DFT results

We ran r²SCAN on orthorhombic Al1 Co2 Gd6 (space group Immm) and found that its d ln μ/d ln V of the magnetic moment μ is 0.31 and its bulk modulus of elasticity is 46.7 GPa.